r2SCAN+rVV10 gives ordered CdSn0.5Si0.5P2 (I-4) an average volume per atom of 23.1 A^3/atom.

PBEsol gives Rh2ZnH2 (Imm2) a total magnetic moment per atom of 0.00 μ_B/atom.

r2SCAN gives NaBa2Nb3O10 (I-4m2) a total magnetic moment per atom of 0.00 μ_B/atom.

r2SCAN predicts that K2UTiO6 (Fm-3m) has a formation energy from the elements of -3.00 eV per atom.

r2SCAN predicts that CoPdBe2 (P4/mmm) has an average volume per atom of 9.8 A^3/atom.

r2SCAN gives CdReCO6 (P-1) a density ρ of 4.67 g cm⁻³, an energy above the lowest-energy combination of other phases of 88 meV atom⁻¹ and a cohesive energy Ec of 5.23 eV per atom.

r2SCAN predicts that spinel MgAl2S4 has a static εr of 10.0.

r2SCAN+rVV10 predicts that CaHg6Cl8 (R-3) has a total magnetic moment per atom of 0.00 μ_B/atom.

HSE06 predicts that BeO (Fm-3m) has a theoretical E_gap of 10.39 eV. Experiment gives BeO (P63mc) a band gap of 10.6 eV.

r2SCAN gives YTaN2 (P63/mmc) an average volume per atom of 12.1 A^3/atom.

r2SCAN, averaged at 300 K predicts that cinnabar-type HgO (P3121) has a mean hole effective mass mh* of 2.21 m_e.

HSE06 predicts that LiBBr4 (Cmcm) has a theoretical E_gap of 4.98 eV.

r2SCAN gives ZrPS (P4/nmm) a total magnetic moment per atom of 0.00 μ_B/atom.

r2SCAN gives BiZnO3 (R3) an average volume per atom of 12.8 A^3/atom.

HSE06 gives LiAlSiO4 (I-4) a formation energy from the elements of -2.88 eV per atom. As measured, LiAlSiO4 (β-eucryptite) has a formation enthalpy of -2115 kJ/mol, or -3.1318 eV/atom (298 K).

HSE06 predicts that Li2GeSeS2 (Cmc21) has a theoretical lowest direct bandgap of 3.51 eV.